Computed values

optB86b-vdW gives SiGe2P4 (Fd-3m) (remark: doubtful: it includes the strain energy of another functional's geometry) an energy of mixing from Ge3P4 and Si3P4 in the Fd-3m structure of 42.16 meV/atom.